Task: estimate the GGA-PBEsol result for PdPtTe2 (space group P-3m1).
Answer: density of states within about 0.2 eV of the Fermi level 0.514 states/eV per atom, shear modulus (Hill average) 22.53 GPa, Young's modulus (Hill average) 63.77 GPa, elastic constant C11 160.1 GPa, elastic constant C12 121.2 GPa and elastic constant C13 95.27 GPa

Q: What does GGA-PBEsol give for AuGaSeTe (space group R3m, rhombohedral)?
A: The density of states within about 0.2 eV of the Fermi level is 0.190 states/eV per atom and the mean Fermi velocity is 3.936 10⁵ m/s.

Task: estimate the GGA-PBEsol result for a (110)-oriented surface of intermetallic Ti2AuCu (space group P4mm, tetragonal) (6.8 Å slab).
Answer: density of states within about 0.2 eV of the Fermi level 1.047 states/eV per atom

Q: What does LDA give for a (11-20)-oriented surface of yttrium tantalum carbide YTaC2 (space group R-3m, rhombohedral) (6.5 Å slab)?
A: The density of states within about 0.2 eV of the Fermi level is 0.224 states/eV per atom.